Simulation summary

Within LAK, Ge$_2$HfO$_8$Si (Immm, no. 71) is found to have a ΔE$_f$ of -2.55 eV atom⁻¹.
Pt substituting for Ge in GeBi2Te4 (R-3m) (1 in 4) was studied in ωB97X, where its total magnetization of the cell equals 1.997 μ_B and its max. atomic spin moment m$_s$ equals 0.854 μ_B.